Bi2KCl8 (Cmmm) was studied in r2SCAN+rVV10, where its volume-specific absorption cross-section σ_abs/V of a small sphere in H₂O (400–700 nm) equals 0.66 μm²/μm³ and its volume-specific absorption cross-section σ_abs/V of a small sphere in H₂O (700–1350 nm) equals 13 μm²/μm³. Within DFT (r2SCAN), ScIn2 (Cmmm) is found to have a volume-specific absorption cross-section σ_abs/V of a small sphere in H₂O (400–700 nm) of 14 μm²/μm³ and a volume-specific absorption cross-section σ_abs/V of a small sphere in H₂O (700–1350 nm) of 4.5 μm²/μm³. Ir5WV2 (Pbam) was studied in DFT (r2SCAN), where its volume-specific absorption cross-section σ_abs/V of a small sphere in H₂O (400–700 nm) equals 7.8 μm²/μm³ and its volume-specific absorption cross-section σ_abs/V of a small sphere in H₂O (700–1350 nm) equals 2.6 μm²/μm³. Sr2Rh2Sn (C2/c) was studied in DFT (r2SCAN), where its volume-specific absorption cross-section σ_abs/V of a small sphere in H₂O (400–700 nm) equals 21 μm²/μm³ and its volume-specific absorption cross-section σ_abs/V of a small sphere in H₂O (700–1350 nm) equals 5.1 μm²/μm³. Within DFT (r2SCAN), CrWTa2 (Fm-3m) is found to have a volume-specific absorption cross-section σ_abs/V of a small sphere in H₂O (400–700 nm) of 11 μm²/μm³ and a volume-specific absorption cross-section σ_abs/V of a small sphere in H₂O (700–1350 nm) of 5.2 μm²/μm³. Nb4Ni2C (Fd-3m) was studied in DFT (r2SCAN), where its volume-specific absorption cross-section σ_abs/V of a small sphere in H₂O (400–700 nm) equals 11 μm²/μm³ and its volume-specific absorption cross-section σ_abs/V of a small sphere in H₂O (700–1350 nm) equals 4.0 μm²/μm³. Within DFT (r2SCAN), GaRhCoTi (F-43m) is found to have a volume-specific absorption cross-section σ_abs/V of a small sphere in H₂O (400–700 nm) of 7.5 μm²/μm³ and a volume-specific absorption cross-section σ_abs/V of a small sphere in H₂O (700–1350 nm) of 3.9 μm²/μm³. Pd5P (C2/m) was studied in DFT (r2SCAN), where its volume-specific absorption cross-section σ_abs/V of a small sphere in H₂O (400–700 nm) equals 20 μm²/μm³ and its volume-specific absorption cross-section σ_abs/V of a small sphere in H₂O (700–1350 nm) equals 4.9 μm²/μm³.